Calculated properties

rev-vdW-DF2//r2SCAN+rVV10 gives trichloro(cyclopentadienyl)hafnium adsorbed on a-SiO2 slab with 4.1 surface OH per nm² (1.45 nm² cell) (remark: not checked against measurements; one patch of a glass that a learned potential made; the slab has a lower form) an adsorption energy for molecular (undissociated) adsorption, negative if favorable of -0.85 eV.